{"compound": "Bi4InTl3Ba4", "space_group": "Cm, #8", "system": "on the lattice of Ba4Tl3InSb4", "method": "HSE", "calculated bandgap energy [eV]": 0.92}
{"compound": "AgW3", "space_group": "Cmmm, #65", "method": "r²SCAN", "volumetric mass density [g/cm³]": 16.86, "mean nearest-neighbor separation [angstrom]": 2.727, "lattice parameter along the a axis [angstrom]": 3.190, "length of lattice vector b [angstrom]": 4.427, "unit cell dimension c [angstrom]": 9.201, "mean radius of the first coordination shell around the tungsten site [angstrom]": 2.898}
{"compound": "Ca4Sr2TeSe5", "space_group": "C2, #5", "system": "+3.38% shear strain between [100] and [010]", "method": "vdW-DF-C09", "calculated lowest direct bandgap [eV]": 2.611}
{"compound": "La2SSeH2", "space_group": "P-3m1, #164", "system": "on the lattice of Y2SSeH2", "method": "QSGW", "calculated lowest direct bandgap [eV]": 3.467}
{"compound": "Cd2Li2Rb2Se3S", "space_group": "C2, #5", "method": "HISS+SOC", "calculated bandgap energy [eV]": 2.89}
{"compound": "Ba2Au2Zn", "space_group": "Immm", "method": "r²SCAN", "volumetric mass density [g/cm³]": 8.181, "mean nearest-neighbor separation [angstrom]": 2.975, "lattice parameter along the a axis [angstrom]": 4.372, "length of lattice vector b [angstrom]": 7.025, "unit cell dimension c [angstrom]": 9.700, "⟨d⟩ from the Au site to its 2 NNs [angstrom]": 2.691}
{"compound": "TiHf2Si6", "space_group": "C222, #21", "method": "SevenNet-0 (machine-learned potential)", "remark": "without LO-TO splitting", "maximum zone-center phonon frequency (no LO-TO splitting) [cm⁻¹]": 347}
{"compound": "BaNiO3 (barium nickelate)", "space_group": "P63mc, #186", "system": "+3% uniaxial strain along [11-20]", "method": "GGA-PBEsol", "energy relative to the unstrained structure [meV per atom]": 4.576, "uniaxial stress (+ tensile, − compressive) [GPa]": 3.652}